DFT (r2SCAN) gives monoclinic Mg2 O8 Os1 Ru1 in P2, No. 3 (remark: doubtful) a formation energy from the elements of -1.70 eV/atom.

PET-OMat-S (machine-learned potential) gives orthorhombic Ir1 Ni1 Y2 in Amm2, No. 38 a formation energy from the elements of -0.66 eV/atom.

DFT (PBEsol) gives cubic Mg1 Tm1 in Pm3̄m, No. 221 a formation energy from the elements of -0.09 eV/atom.

hybrid DFT (HSE06) gives tetragonal Cu1 Pd2 in I4/mmm, No. 139 (remark: doubtful: it includes the strain energy of another functional's geometry) a formation energy from the elements of -0.16 eV/atom.

DFT (PBEsol) predicts that tetragonal tin monosulfide in P4/nmm, No. 129 has a formation energy from the elements of -0.47 eV/atom. As measured, SnS (Pnma) has a formation enthalpy of -23 kcal/mol.

r2SCAN+D3(BJ) predicts that monoclinic S1 Se1 Sn1 in C2/m, No. 12 has a formation energy from the elements of -0.51 eV/atom.

PBEsol+D3 predicts that monoclinic Al4 S4 Se1 Te1 in Cm, No. 8 (remark: doubtful: it includes the strain energy of another functional's geometry) has a formation energy from the elements of -0.92 eV/atom.

DFT (PBEsol) predicts that rhombohedral As2 Ga1 In6 Sb5 in R3m, No. 160 has a formation energy from the elements of -0.07 eV/atom.